{"formula": "Pb4GeCSn2", "sg": "P-4m2", "case": "1 + 1 superlattice", "xc": "WC", "remark": "doubtful: it includes the strain energy of another functional's geometry", "ΔE_f [eV/atom]": 0.7}
{"formula": "Ni2FeMnGe2", "sg": "P-6m2", "case": "2 + 2 superlattice", "xc": "PBE", "net magnetization [μB/atom]": 0.9}
{"formula": "AlGaNP", "sg": "Pm", "case": "1 + 1 superlattice", "xc": "revPBE", "remark": "doubtful: it includes the strain energy of another functional's geometry", "ΔE_f [eV/atom]": -0.3}
{"formula": "CoMnAs", "sg": "F-43m", "xc": "PET-OMat-S (machine-learned potential)", "VRH Poisson's ratio": 0.331, "longitudinal wave velocity of the polycrystalline aggregate [km/s]": 5.266, "transverse wave speed c_T in a polycrystalline solid [km/s]": 2.647, "Debye temperature derived from elastic moduli [K]": 366.8}
{"formula": "NbAgO3", "sg": "R-3c", "xc": "LAK", "hole effective mass (harmonic mean over directions) [m_e]": 1.750}
{"formula": "CuCoP4", "sg": "P-1", "xc": "MACE-MPA-0 (machine-learned potential)", "ΔE_f [eV/atom]": -0.2}
{"formula": "WTe2", "case": "nanosheet, two layers, turned 180°, Te over a hollow", "xc": "WC", "CBM depth below vacuum [eV]": 3.7}
{"formula": "AlPtCoNb", "sg": "Pmmm", "xc": "SCAN", "remark": "doubtful: it includes the strain energy of another functional's geometry", "ΔE_f [eV/atom]": -0.5}
{"formula": "MoCrN2", "sg": "P-3m1", "xc": "LDA", "remark": "doubtful", "electronic DOS in a window of about ±0.4 eV centered on the Fermi energy [states/eV per atom]": 0.682}
{"formula": "ordered Hf0.5Zr1.5CN", "sg": "Cmmm", "case": "1 + 1 superlattice", "xc": "r²SCAN", "ΔE_f [eV/atom]": -1.6}
{"formula": "PtS2", "case": "nanosheet, two layers, turned 180°, S over a deeper S", "xc": "HSE06@PBE", "remark": "doubtful", "CBM depth below vacuum [eV]": 4.5}
{"formula": "VTi2ZrSi2Ge2", "sg": "Pmm2", "case": "1 + 1 superlattice", "xc": "PET-OMAD-S (machine-learned potential)", "ΔE_f [eV/atom]": -0.5}
{"formula": "Bi2SeTe2", "case": "nanosheet, two layers, parallel, Te over Bi", "xc": "vdW-DF-cx", "computed band gap E_g [eV]": 0.7}
{"formula": "PbBr2", "case": "nanosheet, two layers, parallel, Br over Br", "xc": "HSE06@PBE", "computed direct band gap [eV]": 3.739}
{"formula": "GeScSbSe4", "case": "nanosheet", "xc": "PBE+D3(BJ)", "remark": "doubtful", "CBM depth below vacuum [eV]": 4.8}
{"formula": "MoTe2", "case": "sheet, two layers, parallel, Te over a hollow", "xc": "HSE06", "computed band gap E_g [eV]": 1.5}
{"formula": "WSeTe", "case": "nanosheet, two layers, turned 180°, Te over W", "xc": "optB88-vdW", "remark": "doubtful", "valence band maximum below the vacuum level [eV]": 5.6}
{"formula": "TiWAl4", "sg": "F-43m", "xc": "EAM (force field)", "volume [A^3/atom]": 17}
{"formula": "Sn3HfSe4S4", "sg": "R-3m", "case": "2 + 2 superlattice", "xc": "r²SCAN", "electron effective mass m* [m_e]": 0.39}
{"formula": "Zr2LaRbO6", "sg": "Amm2", "xc": "PBEsol", "remark": "doubtful", "electron effective mass m* [m_e]": 0.74}
{"formula": "GaScCu2O4", "sg": "P-6m2", "case": "2 + 2 superlattice", "xc": "LDA+U", "volume [A^3/atom]": 11}
{"formula": "ordered Sr0.5Ca0.5CoO2", "sg": "P4/mmm", "case": "1 + 1 superlattice", "xc": "PBE", "electronic DOS in a window of about ±0.4 eV centered on the Fermi energy [states/eV per atom]": 0.672, "electron spin polarization in an energy window around E_F [%]": -73.09, "maximum local spin moment [μ_B]": 1.801}
{"formula": "ZrSSe", "case": "nanosheet, two layers, parallel, S over Zr", "xc": "PBE+D3(BJ)", "remark": "doubtful", "CBM depth below vacuum [eV]": 5.4}
{"formula": "RuIrCo", "sg": "P3m1", "xc": "PW91", "computed band gap E_g [eV]": 0.0}